First-principles data

With r2SCAN, we obtain for the C54 TiSi2(001) / 7 atomic planes of N-terminated rock-salt TiN(111) / hcp Ru(0001) junction (stack order bottom-up, domain matching of 3:7:9 surface cells, strains within 2.7%, in-plane rotations of close-packed directions of 18° and 19° across successive interfaces, axis convention a < b < c) (remark: an idealized interface) a net Bader charge per area of the lower TiSi2 of 10.6 e/nm², a net Bader charge per area of the TiN of -15.0 e/nm² and a net Bader charge per area of the upper Ru of 4.4 e/nm².
With transition-state theory on rev-vdW-DF2//r²SCAN+rVV10, we obtain for the reaction W(CO)6 → W(CO)5* + CO at a full inhibitor layer of (dimethylamino)trimethylsilane (bound by SiMe3(NMe2) + H* → SiC3H9* + C2H7N; 2.7 per nm²) on amorphous Al2O3 with 7.2 OH/nm² (lateral cell area 1.11 nm², under 10 Pa of gas) (remark: not checked against measurements; one patch of a glass that a learned potential made; the slab has a lower form; with estimated vibrations) a Arrhenius activation energy of the reaction from the adsorbed state (250 °C) of 3.15 eV, a log10 of the rate constant of the reaction from the adsorbed state in s⁻¹ (250 °C) of -18.2, a log10 of the reverse rate constant in s⁻¹ (250 °C) of 10.4 and a log10 of the reaction probability per collision (250 °C) of -30.7.